DFT results

At the DFT-HSE06 level, neutral V$_{Te}$ (site 1 of 2) in Rh$_2$Te [#157] (27-atom host supercell) shows a near-Fermi-level density of states (DOS, window half-width ≈ 0.4 eV) of 0.582 states/eV per atom.
At the DFT-r2SCAN level, Zn$_{Mg}$ (site 3 of 5) in Mg$_{15}$Sc [#187] (1-in-45 replacement) shows a lattice parameter along the a axis of 6.374 Å, a cell parameter along the c axis of 10.21 Å, an average nearest-neighbor distance at the 12-coordinate dopant site of 3.113 Å and a volume change per atom of -1.096 %.
According to r²SCAN+SOC, the (110) surface of HfAgCuIn [F-43m] (9.2 Å film) (remark: doubtful: it includes the strain energy of another functional's geometry) has a surface energy σ of 1.36 J m-2.
At the HSE12 level, neutral In$_{Ir}$ in Mg$_3$Ir$_2$RhIn$_3$ [#189] (27-atom host supercell) shows a near-Fermi-level density of states (DOS, window half-width ≈ 0.4 eV) of 0.333 states/eV per atom.
At the DFT-r2SCAN level, GaMoO$_4$F(100) [#129] (film thickness 6.8 Å) shows a CBM depth below vacuum of 4.63 eV.
According to DFT-PBEsol, Y$_{Ba}$ in Ba$_4$Ca$_5$ [#139] (1-in-12 replacement) has a near-Fermi-level density of states (DOS, window half-width ≈ 0.4 eV) of 1.556 states/eV per atom.
According to PET-MAD-S 1.6 (machine-learned potential), BaAg$_4$Zn$_4$(101) [#87] (film thickness 8.1 Å) (remark: doubtful: the cell, or its vacuum, may be too small for this result) has a surface energy σ of 0.82 J m-2.
According to DFT-HSE06, SrCuNiF$_6$(100) [#5] (film thickness 8.1 Å) has a CBM depth below vacuum of 4.22 eV.
At the LDA (VWN) level, Rh$_6$CoNiAl$_8$ [#139] shows a near-Fermi-level density of states (DOS, window half-width ≈ 0.4 eV) of 0.382 states/eV per atom.
According to DFT-PBEsol, the (11-20) surface of Fe2CoNi4 [R3m] (3.7 Å film) has a workfunction of 4.48 eV.
At the DFT-HSE06 level, the (010) surface of Rb4IrO4 [C2/m] (12.9 Å film) shows a CBM depth below vacuum of 2.20 eV.
According to DFT-HSE06, YRuCo$_2$Ga$_4$(10$\bar{1}$0) [#166] (film thickness 4.7 Å) (remark: doubtful) has a workfunction of 3.86 eV.